Simulation summary

According to transition-state theory on rev-vdW-DF2//r2SCAN+rVV10, HfCl4 adsorbed on a full inhibitor layer of butanethiol (bound by BuSH → C4H9S* + ½ H2; 5.4 per nm²), less one molecule per cell, on bare platinum(111) (10 Pa gas pressure, 1.67 nm² cell) (remark: not checked against measurements; with estimated vibrations) has a log10 θ_mol,eq (fractional, non-reactive) at 250 °C of -10.1.
At the transition-state theory on rev-vdW-DF2//r2SCAN+rVV10 level, tricarbonyl(1,3-cyclohexadiene)ruthenium adsorbed on a full inhibitor layer of aniline (bound by aniline → C6H6N* + ½ H2; 1.9 per nm²), less one molecule per cell, on bare ruthenium(0001) (10 Pa gas pressure, 1.57 nm² cell) (remark: not checked against measurements; with estimated vibrations) shows a log10 θ_mol,eq (fractional, non-reactive) at 250 °C of 0.0.
At the transition-state theory on r2SCAN+rVV10 level, H2 adsorbed on a full inhibitor layer of 3-hexyne (bound by hexyne → C6H9* + ½ H2; 2.8 per nm²) on clean (100)-oriented TiN surface (10 Pa gas pressure, 1.78 nm² cell) (remark: this method missed its lab check on layers' densities and losses) shows a log10 θ_mol,eq (fractional, non-reactive) at 250 °C of -8.5.
According to transition-state theory on r2SCAN+rVV10, bis(ethylcyclopentadienyl)ruthenium adsorbed on a full inhibitor layer of aniline (bound by aniline → C6H6N* + ½ H2; 5.4 per nm²), less one molecule per cell, on bare copper(111) (10 Pa gas pressure, 1.48 nm² cell) (remark: not checked against measurements; with estimated vibrations) has a log10 θ_mol,eq (fractional, non-reactive) at 250 °C of -8.7.